Computed values

At the r²SCAN level, rock-salt strontium telluride (Fm3̄m) (remark: without LO-TO splitting) shows a highest zone-center phonon frequency of 117 cm-1.